First-principles data

With rev-vdW-DF2, we obtain for the band of the Al-O stretch of O bonded to two Al and C (mixed with the rock of CH3 bonded to C; skeletal bend at Al bonded to C and three O; one mode per cell) at the reacting site after the step O-SiMe3* + [AlMe2(OiPr)]2 → O-Al2Me3(OiPr)2* + SiMe4 (earlier: SiMe3(NMe2) binds at O-H and loses NMe2 as HNMe2) on α-cristobalite SiO$_{2}$(101) with a single-silanol density of 4.9 nm⁻² (supercell cross-section 1.6 nm²) (remark: such values missed their lab check in r2SCAN+rVV10; the product may have lower forms) a band position (harmonic approximation) of 462 cm-1.
Calculations on the band of the antisymmetric Hf-O stretch of O bonded to two Hf (mixed with the bend of OH bonded to two Hf; one mode per cell) at the reacting site after the step O-H* + HfCp2Cl2 → O-Hf(C5H5)2Cl* + HCl on hydroxylated ($\bar{1}$11)-oriented monoclinic HfO$_{2}$ surface with 2.3 × 10¹⁴ terminal and 2.3 × 10¹⁴ bridging OH per cm² (supercell cross-section 1.3 nm²) with rev-vdW-DF2 (remark: such values missed their lab check in r2SCAN+rVV10; the product may have lower forms) yield a band position (harmonic approximation) of 723 cm-1.
With r2SCAN+rVV10, we obtain for the band of the Ga-O stretch of OH bonded to Ga (the higher in wavenumber of 2 such; one mode per cell) at the reacting site before the step O-H* + O-AlMe2* → (O)2AlMe* + CH4 (earlier: AlMe3 monomer binds at O-H and loses Me as CH4) on a-InGaZnO$_{4}$ surface at a coverage of 6.9 OH/nm² (supercell cross-section 1.2 nm²) (remark: such values missed their lab check in r2SCAN+rVV10; one small patch, and a learned potential made the glass; noisy force constants) a band position (harmonic approximation) of 669 cm-1.
Calculations on the band of the Hf-N stretch of N bonded to two C and Hf (mixed with the torsion of CH3 bonded to N; one mode per cell) at the reacting site after the step N-H* + Hf(NMe2)4 → N-Hf(NMe2)3* + HNMe2 on Si$_{3}$N$_{4}$ (amorphous, surface NH$_{2}$: 4.3 nm⁻², surface NH: 4.3 nm⁻²) (supercell cross-section 1.2 nm²) with r2SCAN+rVV10 (remark: such values missed their lab check in r2SCAN+rVV10; one small patch, and a learned potential made the glass; the product may have lower forms; less sure, as it couples to atoms that were held) yield a band position (harmonic approximation) of 304 cm-1 and an ω$_{harm}$ (D in place of H) of 270 cm-1.
Calculations on the band of the umbrella of CH3 bonded to N (2 modes per cell) at the reacting site before the step O-H* + O-SiMe2(NMe2)* → (O)2SiMe2* + HNMe2 (earlier: SiMe2(NMe2)2 binds at O-H and loses NMe2 as HNMe2) on hydroxylated α-Al2O3(0001), with 15.3 bridging OH per nm² (1.4 nm² cell) with r2SCAN+rVV10 (remark: such values missed their lab check in r2SCAN+rVV10) yield an intensity-weighted centroid of the harmonic frequencies of 1433 cm-1 and an ω$_{harm}$ (D in place of H) of 1080 cm-1.
With r2SCAN+rVV10, we obtain for the band of the symmetric C-H stretch of CH3 bonded to N (one mode per cell) at the reacting site after the step O-H* + Hf(NMe2)4 → O-Hf(NMe2)3* + HNMe2 on MgO(111) surface carrying 13.1 bridging OH groups per nm² (supercell cross-section 0.9 nm²) (remark: such values missed their lab check in r2SCAN+rVV10; the product may have lower forms) a band position (harmonic approximation) of 2906 cm-1, an anharmonic wavenumber estimated from a Morse potential of 2778 cm-1 and an ω$_{harm}$ (D in place of H) of 2090 cm-1.
With DFT (PBEsol), we obtain for the band of the O-H stretch of OH bonded to Hf and Si (2 modes per cell) at the reacting site after the step O-H* + HfCl4 → O-HfCl3* + HCl on Si(111)–OH at 100% coverage of the Si atop sites (supercell cross-section 1.2 nm²) (remark: an idealized termination; the product may have lower forms) an intensity-weighted centroid of the harmonic frequencies of 3550 cm-1.